Task: estimate the isotropic Eliashberg theory in r2SCAN result for SnNb2S4 (R-3m).
Answer: isotropic Migdal–Eliashberg critical temperature 12.9 K

Task: estimate the r2SCAN+rVV10 result for Rh3Ga5 (P-1).
Answer: majority-minus-minority spin polarisation of the current 0.0 %, rms electron velocity at the Fermi level 2.80 10⁵ m/s, smallest principal plasma frequency 1.65 eV, product of bulk resistivity and electron mean free path 46.9 10⁻¹⁶ Ω m², ρ_0λ along the optimal transport axis 39.5 10⁻¹⁶ Ω m² and ρλ along the worst axis 59.9 10⁻¹⁶ Ω m²